Calculated properties

Compound; Space group; System; Functional; Remark; Result
Y8Te3; R-3m; at 2 GPa; r²SCAN; -; density of states within about 0.4 eV of the Fermi level 1.034 states/eV per atom
Pt2V2Se5Te3; P3m1, trigonal; lattice fixed to that of Ta2Pt2Se5Te3; rVV10; doubtful: the average over energy may be far from the value at the Fermi level itself, and can even change the other way; density of states within about 0.4 eV of the Fermi level 0.575 states/eV per atom
AlIr6Zn5; Immm, orthorhombic; -; r²SCAN+D3(BJ)-ATM; -; density of states within about 0.4 eV of the Fermi level 0.654 states/eV per atom
Mo3TiTe8; C2/m; on the lattice of Zr3TiTe8; rev-vdW-DF2; -; "density of states within about 0.4 eV of the Fermi level 0.760 states/eV per atom; spin polarisation near the Fermi level 4.62 %; largest spin moment on one atom 0.985 μB"